Computed values

Compound & Space group & System & Theory & Remark & Result \\
\hline
cubic boron nitride & - & boron-on-nitrogen antisite ($\mathrm{B_{N}}$), charge 0, spin 1, about Cs symmetry, nucleus: B with 3 N at 1.55 to 1.58 Å and 1 B at 1.59 Å, 1.59 Å from the atom with the most spin & PBEsol on HSE06 geometries & the ground state is unsure & ¹¹B Fermi contact term A$_{iso}$ -4.23 MHz; ¹¹B anisotropic hyperfine constant b (A∥ = a + 2b) 2.32 MHz; ¹¹B quadrupolar coupling constant C$_Q$ -2.23 MHz; spin-up minus spin-down electron count in the atom's Voronoi cell 0.026 electrons \\
(111) surface of germanium with one H atop every top-layer Ge atom & - & etch step (*Ge)SiCl3 + Cl(g) → *Ge• + SiCl4(g) (Cl• breaking the last Si-Ge back bond, from the Si side), A = 1.25 nm² per surface cell & r²SCAN+rVV10 & not checked against measurements; the gas has taken charge in one state, which semilocal DFT tends to put too low; without the halogen atom's spin-orbit coupling & adsorption energy of the reactant in the initial state, negative when bound -0.45 eV \\
Nb$_5$B$_6$ & Cmmm & top surface (010), transport along [100], monocrystalline, completely diffuse boundary scattering, cell chosen with a < b & r²SCAN + a Boltzmann size-effect model & not checked against measurements; its bulk resistivity comes from a calculation that missed its lab check & resistivity at 295 K for a film thickness of 5 nm 19.1 uOhm cm; resistivity at 295 K for a film thickness of 10 nm 15.2 uOhm cm; resistivity at 295 K for a film thickness of 20 nm 13.0 uOhm cm \\
In-Ga-Zn oxide (amorphous, 1:2:1 metal atomic ratio) & - & H atom (neighbours Zn at 1.64 Å (which has 4 O), In at 2.00 Å (4 O); nearest O at 2.63 and 2.73 Å) at an O vacancy holding one H (charge -1; as H on metal; the missing O was bonded to 1 In, 1 Ga and 1 Zn; nearest metals Ga at 1.6 Å, Zn at 1.7 Å, In at 2.5 Å, Zn at 3.2 Å and Ga at 3.2 Å) & HSE06 on r²SCAN geometries & such values missed their lab check, which had only other elements; a learned potential made the glass; metals trap two of the electrons, and in HSE06 such forms are almost never as stable as charge +1 & electric quadrupole coupling constant C_Q of the ²H nucleus 0.049 MHz; quadrupolar asymmetry 0.60 \\
the reaction MoCp2Cl2(g) + 5/4 HCOOH(g) → Mo(s) + 7/4 CpH(g) + 5/2 CO(g) + 2 HCl(g) & - & - & optB88-vdW//rev-vdW-DF2 & this method missed its lab check, putting depositions too far uphill & electronic reaction energy ΔE$_r$ 4.03 eV; free energy change of the reaction at 200 °C, 1 bar of each gas 0.57 eV; free energy change of the reaction at 300 °C, 1 bar of each gas -0.06 eV; free energy change of the reaction at 400 °C, 1 bar of each gas -0.68 eV \\
surface-bound C atom on a slab of Ti$_5$Si$_3$(0001) with Si and Ti in the top layer & - & 2.1 C atoms per nm², energetically preferred site & rev-vdW-DF2 & - & perpendicular height of carbon measured from the outermost atoms of the clean surface -0.18 Å; d$_{min}$(C–Si) 1.92 Å; d$_{min}$(C–Ti) 1.95 Å; C Bader charge -1.91 e \\
chlorinated alpha-Al$_2$O$_3$ (0001) with 5.1 terminal Cl per nm² plus 5.1 bridging OH per nm² & - & surface Al atom (bonded to 3 O, and to N of the adsorbate; 2.2 Å below the adsorbate-free surface's top heavy atom) beside the adsorbed product of the step O-H* + SiH(NMe2)3 → O-SiH(NMe2)2* + HNMe2, at a coverage of 0.73/nm² & PBEsol ΔSCF on r²SCAN+rVV10 geometries & its lab check passed, but had no case like this; the product may have lower forms & Al 2p3/2 core-level shift with respect to the substrate line 0.02 eV \\
α-cristobalite SiO$_2$(101) with a single-silanol density of 4.9 nm⁻² & - & reaction O-H* + GeH4 → O-GeH3* + H2 (first ligand exchange), lateral cell size 1.63 nm² & RPBE//r²SCAN+rVV10 & not checked against measurements & pre-reaction adsorption energy (negative = energetically favorable) 0.11 eV; ΔE from infinitely separated reactants to infinitely separated products 0.06 eV; reaction energy ΔE$_r$ before product desorption, referenced to the separated reactants 0.11 eV; desorption energy E$_{des}$ of the gaseous product -0.05 eV \\
a free-standing (111) film of 6 cation layers cut from cubic (fluorite, Fm-3m) CeO2 & - & 1×2 cell, bare, doped with 2 Gd for Ce and 1 O vacancy per 102 Å² cell, dopants in the outermost cation layer & one-shot HSE06 on r²SCAN+rVV10 orbitals and geometries & the same calculation in r2SCAN+rVV10 missed its lab check & dopant segregation energy relative to the middle of the slab (negative = favorable) -0.107 eV per Gd \\
CH$_3$C adlayer on the Al-terminated NiAl (100) facet & - & lateral cell area: 1.0 nm² & rev-vdW-DF2 & not checked against measurements & average formation energy per adsorbate with respect to CH$_4$ and H$_2$ gases, 7.0 adsorbates/nm² 2.00 eV; average formation energy per adsorbate with respect to CH$_4$ and H$_2$ gases, 8.0 adsorbates/nm² 2.06 eV \\
GaAs (gallium(III) arsenide) & - & tin dopant on an arsenic site ($\mathrm{Sn_{As}}$), charge 0, spin 1/2, about C1 symmetry, nucleus: As with 4 Ga at 2.45 to 2.47 Å, 3.99 Å from the atom with the most spin & DD-PBE0 on HSE06 geometries & probably depends on the cell's size; sensitive to the k-mesh; rough, as it's sensitive to the k-mesh & ⁷⁵As nuclear quadrupole coupling constant -5.13 MHz \\
SiCl$_4$* → SiCl$_3$* + Cl* on Si-terminated TaSi$_2$(10$\bar{1}$2) with 11.8 Si/nm² preadsorbed & - & lateral cell area: 1.53 nm² & harmonic transition-state theory on RPBE//rev-vdW-DF2 & DFT didn't follow the whole path; may be too fast, as any rise to the separated fragments isn't counted; the reactant is unbound in this method, so this means little & log10 k$_f$(200 °C) in s⁻¹ 5.1; log10 k$_f$(300 °C) in s⁻¹ 6.4; log10 k$_f$(400 °C) in s⁻¹ 7.2 \\
rutile titania & P4$_2$/mnm & iridium dopant on a titanium site ($\mathrm{Ir_{Ti}}$), charge +3, spin 1, about D2h symmetry, nucleus: O with 3 Ti at 1.93 to 2.01 Å, 3.5 Å from the atom with the most spin, mean of 4 alike & hybrid DFT (HSE06) & the ground state is unsure & a$_{iso}$(¹⁷O) -0.82 MHz; ¹⁷O anisotropic hfi parameter (A∥ − a)/2 -1.16 MHz; spin-up minus spin-down electron count in the atom's Voronoi cell 0.013 electrons; p-orbital spin population in the atom's PAW sphere 0.012 electrons \\
the reaction Pt(CH3)3(Cp)* + O* → Pt(CH3)3* + cyclo[CH(O)CHCHCHCH]* on Pt(111) & - & - & harmonic transition-state theory on optB88-vdW//rev-vdW-DF2 & the same calculation in rev-vdW-DF2 missed its lab check on barriers; only an estimate, as no saddle converged & lg(k$_f$/s⁻¹) at 200 °C, site-normalised, unit coverages 8.3; lg(k$_f$/s⁻¹) at 300 °C, site-normalised, unit coverages 9.3; lg(k$_f$/s⁻¹) at 400 °C, site-normalised, unit coverages 10.0; log10 of the reverse rate constant in s⁻¹ at 300 °C, per site at unit coverages -8.9 \\
WZ Zn$_{0.67}$Mg$_{0.33}$O(0001) between (0001)-oriented ruthenium plates with no voltage across them & - & film thickness 8 cation layers, ordered zigzag chains of the minor cation, hcp Ru constrained to the film's in-plane lattice, abrupt junctions, one domain & r²SCAN+rVV10 & not checked against measurements; a band edge is near the Fermi level in r2SCAN+rVV10, so carriers may spill into the film & E$_⊥$ in the film (normal to the film plane, negative if opposing P) 5.8 MV/cm \\
interstitial N in the subsurface region of the Si-terminated h-MoSi$_2$(10$\bar{1}$1) surface & - & least tightly bound of 4 adsorbed N per cell (5.6 per nm²), incorporated at its most favorable site up to 2.15 Å into the slab, with the others kept on the surface & BEEF-vdW on rescaled rev-vdW-DF2 geometries & the same calculation in rev-vdW-DF2 missed its lab check on pure metals; the layer reconstructs the surface, and other reconstructions may be lower; metastable, as a structure with another adatom moved lies lower; reference state: metastable, as a structure with another adatom moved lies lower & energy with respect to surface-adsorbed N 0.71 eV \\
InN (indium(III) nitride) & - & yttrium dopant on an indium site ($\mathrm{Y_{In}}$), neutral defects at 1e20 cm⁻³ & r²SCAN + T-matrix and Boltzmann transport & this method missed its lab check & average mass-only phonon-defect scattering rate at 0.5 THz 0.0010 ns⁻¹; average mass-only phonon-defect scattering rate at 1 THz 0.017 ns⁻¹; average mass-only phonon-defect scattering rate at 1.5 THz 0.089 ns⁻¹; average mass-only phonon-defect scattering rate at 2 THz 0.32 ns⁻¹; average mass-only phonon-defect scattering rate at 3 THz 3.8 ns⁻¹; average mass-only phonon-defect scattering rate at 4 THz 7.1 ns⁻¹ \\
alpha-stannous oxide & - & fluorine–nitrogen defect pair ($\mathrm{F_{O}}$–$\mathrm{N_{O}}$), charge state 0 & DFT (r2SCAN) & such values missed their lab check, which had only other elements & initial-state Sn 3d core-level binding-energy shift relative to the perfect crystal, averaged over 2 atoms 1.9 Å from the defect center -0.06 eV; initial-state Sn 3d core-level binding-energy shift relative to the perfect crystal, averaged over 2 atoms 3.2 Å from the defect center -0.19 eV; initial-state Sn 3d core-level binding-energy shift relative to the perfect crystal, averaged over 2 atoms 3.3 Å from the defect center 0.22 eV \\
transition state for the gas-phase silylation reaction NiCl$_2$ + SiH$_2$Cl$_2$ → Ni(SiHCl$_2$)Cl + HCl & - & triplet pathway & ωB97X-D3(BJ) & - & net unpaired spin population on the atoms from the first reactant 1.69 \\
β-trisilicon tetranitride & P6$_3$/m & selenium dopant on a nitrogen site ($\mathrm{Se_{N}}$), N position 2c on the triad axis, defect charge -1, carrier–phonon scattering omitted, orientation-averaged & PBEsol (partly with r²SCAN force constants) + T-matrix and Boltzmann transport & the same calculation in r2SCAN missed its lab check on dopants that give free carriers; the defect's scattering is probably a little low; may not be converged in the phonon mesh; this method makes the pure crystal's conductivity far too high & κ$_{ph}$ (T = 300 K, n$_{def}$ = 1 × 10¹⁷ cm⁻³) 162 W/mK; k$_L$ (300 K, defect conc. 1e18 cm⁻³) 157 W/mK; 300 K lattice thermal conductivity at a defect density of 1E19 cm-3 126 W/mK; κ$_{latt}$(300 K) at a defect concentration of 1×10²⁰ cm⁻³ 61.3 W/mK \\
Ir (iridium) & Fm$\bar{3}$m & vacancy-mediated migration of yttrium, substitutional on the Ir site, paired with V_Ir & DFT (r2SCAN) & not checked against measurements & migration energy for three-dimensional diffusion 2.49 eV; energy of the highest solute–vacancy exchange transition state above the lowest-energy solute–vacancy pair 0.86 eV; solute–vacancy binding enthalpy at 0 K (positive when the pair is bound) 0.46 eV \\
2H-MoS$_2$ (space group P63/mmc) doped with 2.3×10²¹ cm⁻³ iodine occupying 6.25% of the sulfur sites & - & bulk layered structure, periodically repeated neutral impurities, r2SCAN+rVV10 lattice of the pure host, spin-orbit coupling not included & HSE06 on r²SCAN+rVV10 geometries & not checked against measurements & electron Fermi energy (E$_F$ − E$_c$) from the unperturbed host band structure at the same carrier concentration 0.186 eV; g(E$_F$) of the undoped host in the rigid-band model at equal electron concentration 1.8e+22 per eV per cm³ \\
non-crystalline Ga$_2$O$_3$ & - & O atom (bonded to 3 Ga; 3.61 Å from the defect) at an O vacancy holding one H (charge +1; as H on metal; the missing O was bonded to 3 Ga; nearest metals Ga at 1.8 Å, Ga at 2.1 Å, Ga at 2.4 Å, Ga at 3.2 Å and Ga at 3.5 Å) & DFT (r2SCAN) & not checked against measurements; a learned potential made the glass; without the cell's charged background, about 0.2 eV higher per unit of positive charge; with the core hole its sign may differ & initial-state O 1s binding energy relative to the average for oxygen in the defect-free film 0.56 eV; initial-state contribution to the O 1s binding energy shift, referenced to the same atom with no defect present 0.25 eV \\
iPrOH adsorbed on GaN(0001), with OH on three in four of the top Ga atoms and H2O on the rest & - & coverage 0.95 × 10¹⁴ cm⁻², molecular state & RPBE-D3//r²SCAN+rVV10 & not checked against measurements; the slab has an unscreened polarization field; the surface is metastable, as it has a lower form & E$_{ad}$ (negative values indicate attraction to the surface) -0.71 eV \\